First-principles data

Formula & Symmetry & System & Functional & Remark & Result \\
\hline
m-HfO2 & - & Sn at the Hf position, charge -1, spin 1/2, about C1 symmetry, nucleus: O with 3 Hf at 2.12 to 2.19 Å and 1 Sn at 2.31 Å, 2.31 Å from the atom with the most spin & r²SCAN on HSE06 geometries & this charge is never the stable one; in a test radical the isotropic part was over 25% off the all-electron value & Fermi contact hyperfine coupling a_iso of ¹⁷O -104 MHz; ¹⁷O anisotropic hfi parameter (A∥ − a)/2 -11.7 MHz \\
α-quartz SiO2 & - & Sn-H pair (Sn(Si)–H(i)), charge 0, spin 1/2, about C1 symmetry, nucleus: O with 1 Si at 1.60 Å and 1 Sn at 2.01 Å, 2.01 Å from the atom with the most spin & r²SCAN on HSE06 geometries & in a test radical the isotropic part was over 25% off the all-electron value & Fermi contact hyperfine coupling a_iso of ¹⁷O -77.2 MHz; ¹⁷O anisotropic hfi parameter (A∥ − a)/2 -22.6 MHz \\
monoclinic ZrO2 & P21/c & Al on Zr's site, charge +1, spin 1, about C1 symmetry, nucleus: O with 1 Al at 2.00 Å and 3 Zr at 2.13 to 2.36 Å, 2.89 Å from the atom with the most spin & r²SCAN on HSE06 geometries & a lower, rearranged state exists; in a test radical the isotropic part was over 25% off the all-electron value & Fermi contact hyperfine coupling a_iso of ¹⁷O -3.96 MHz; ¹⁷O anisotropic hfi parameter (A∥ − a)/2 -3.44 MHz \\
alpha-Al2O3 & - & Ge-vacancy pair (Ge(Al)–V(O)), charge -2, spin 1/2, about C1 symmetry, nucleus: O with 3 Al at 1.76 to 1.83 Å, 2.64 Å from the atom with the most spin & PBEsol on HSE06 geometries & - & Fermi contact hyperfine coupling a_iso of ¹⁷O -49.8 MHz; ¹⁷O anisotropic hfi parameter (A∥ − a)/2 -8.12 MHz; eQV_zz/h at the ¹⁷O nucleus 2.49 MHz; site spin magnetisation (Voronoi-cell integration) 0.065 electrons \\
cubic Y2O3 & - & Y vacancy, charge 0, spin 1/2, on the Y site with 6 O at a mean 2.28 Å, about C2 symmetry, nucleus: O with 1 O at 1.32 Å and 2 Y at 2.57 to 2.61 Å, with the most spin, mean of 2 alike & DD-PBE0 on HSE06 geometries & - & Fermi contact hyperfine coupling a_iso of ¹⁷O -48.1 MHz; ¹⁷O anisotropic hfi parameter (A∥ − a)/2 -84.6 MHz; site spin magnetisation (Voronoi-cell integration) 0.482 electrons \\
bixbyite In2O3 & Ia-3 & F on O's site next to a vacancy of In, charge -1, spin 1/2, on the In site with 6 O at a mean 2.19 Å, about C1 symmetry, nucleus: O with 4 In at 2.17 to 2.26 Å, 2.66 Å from the atom with the most spin & DD-PBE0 on HSE06 geometries & this charge is never the stable one & Fermi contact hyperfine coupling a_iso of ¹⁷O -11.4 MHz; ¹⁷O anisotropic hfi parameter (A∥ − a)/2 -11.4 MHz; eQV_zz/h at the ¹⁷O nucleus -0.98 MHz; site spin magnetisation (Voronoi-cell integration) 0.062 electrons \\
InGaZnO4 & P2/m & N-vacancy pair (N(O)–V(Zn)), Ga and Zn ordered in rows, charge -2, spin 1/2, on the O site with 2 Ga and 2 Zn at a mean 2.03 Å, about Cs symmetry, nucleus: O with 1 Ga at 2.06 Å and 3 In at 2.18 to 2.20 Å, 2.79 Å from the atom with the most spin, mean of 2 alike & HSE06 & - & Fermi contact hyperfine coupling a_iso of ¹⁷O -8.96 MHz; ¹⁷O anisotropic hfi parameter (A∥ − a)/2 -4.00 MHz; eQV_zz/h at the ¹⁷O nucleus -0.72 MHz; quadrupolar asymmetry parameter η_Q 0.28; site spin magnetisation (Voronoi-cell integration) 0.021 electrons; s-orbital spin population in the atom's PAW sphere 0.001 electrons \\
MgO & Fm-3m & C at the O position, charge -1, spin 1/2, about D3d symmetry, nucleus: O with 6 Mg at 2.10 to 2.11 Å, 5.95 Å from the atom with the most spin, mean of 6 alike & PBEsol on HSE06 geometries & - & Fermi contact hyperfine coupling a_iso of ¹⁷O -0.51 MHz; ¹⁷O anisotropic hfi parameter (A∥ − a)/2 -0.25 MHz; eQV_zz/h at the ¹⁷O nucleus 0.09 MHz; site spin magnetisation (Voronoi-cell integration) 0.001 electrons \\
beta-Ga2O3 & C2/m & C-F pair (C(O)–F(O)), charge 0, spin 1/2, on the O site with 3 Ga at a mean 1.91 Å and the O site with 3 Ga at a mean 1.87 Å, about C1 symmetry, nucleus: O with 3 Ga at 1.84 to 1.95 Å, 2.81 Å from the atom with the most spin & HSE06 & this charge is never the stable one & Fermi contact hyperfine coupling a_iso of ¹⁷O -26.9 MHz; ¹⁷O anisotropic hfi parameter (A∥ − a)/2 -6.31 MHz; eQV_zz/h at the ¹⁷O nucleus 6.49 MHz; quadrupolar asymmetry parameter η_Q 0.02; site spin magnetisation (Voronoi-cell integration) 0.044 electrons; s-orbital spin population in the atom's PAW sphere 0.003 electrons \\
sinoite (Si2N2O) & - & vacancy-H pair (V(N)–H(i)), charge +1, spin 1/2, about C1 symmetry, nucleus: O with 2 Si at 1.60 to 1.66 Å, 1.6 Å from the atom with the most spin & PBEsol on HSE06 geometries & this charge is never the stable one & Fermi contact hyperfine coupling a_iso of ¹⁷O -51.3 MHz; ¹⁷O anisotropic hfi parameter (A∥ − a)/2 -4.55 MHz; eQV_zz/h at the ¹⁷O nucleus -5.21 MHz; site spin magnetisation (Voronoi-cell integration) 0.035 electrons \\
rutile TiO2 & - & Al at the Ti position, charge 0, spin 1/2, about C1 symmetry, nucleus: O with 2 Ti at 1.92 to 1.94 Å and 1 Al at 1.94 Å, 2.7 Å from the atom with the most spin & PBEsol on HSE06 geometries & - & Fermi contact hyperfine coupling a_iso of ¹⁷O -3.02 MHz; ¹⁷O anisotropic hfi parameter (A∥ − a)/2 -5.40 MHz; site spin magnetisation (Voronoi-cell integration) 0.034 electrons \\
tetragonal SrTiO3 & I4/mcm & Al at the Ti position, charge 0, spin 1/2, about C1 symmetry, nucleus: O with 1 Al at 1.90 Å, 1 Ti at 1.96 Å and 4 Sr at 2.75 to 2.78 Å, 2.61 Å from the atom with the most spin & HSE06 & this charge is never the stable one; some of the distortion may be the host's own & Fermi contact hyperfine coupling a_iso of ¹⁷O -14.0 MHz; ¹⁷O anisotropic hfi parameter (A∥ − a)/2 -16.4 MHz; site spin magnetisation (Voronoi-cell integration) 0.096 electrons; s-orbital spin population in the atom's PAW sphere 0.003 electrons; integrated p spin density inside the atomic PAW sphere 0.086 electrons \\
zircon-type HfSiO4 & - & P at the Si position, charge -2, spin 1/2, about C1 symmetry, nucleus: O with 1 P at 1.68 Å and 2 Hf at 2.09 to 2.19 Å, 1.68 Å from the atom with the most spin & HSE06 & this charge is never the stable one & Fermi contact hyperfine coupling a_iso of ¹⁷O -59.1 MHz; ¹⁷O anisotropic hfi parameter (A∥ − a)/2 -17.6 MHz; eQV_zz/h at the ¹⁷O nucleus -3.10 MHz; quadrupolar asymmetry parameter η_Q 0.59; site spin magnetisation (Voronoi-cell integration) 0.112 electrons; s-orbital spin population in the atom's PAW sphere 0.007 electrons \\
rutile SnO2 & P42/mnm & Fe on Sn's site, charge -1, spin 5/2, about D2h symmetry, nucleus: O with 3 Sn at 2.05 to 2.07 Å, 4.67 Å from the atom with the most spin, mean of 2 alike & r²SCAN on HSE06 geometries & in a test radical the isotropic part was over 25% off the all-electron value & Fermi contact hyperfine coupling a_iso of ¹⁷O -1.80 MHz; ¹⁷O anisotropic hfi parameter (A∥ − a)/2 -0.28 MHz \\